Calculated properties

| Formula | Space group | System | Functional | Formation energy [eV] |
|---|---|---|---|---|
| CaLa2SbN | P4/mmm | neutral interstitial O atom (O_i), 30-atom supercell, elemental reference states | GGA-PBEsol | -3.6 |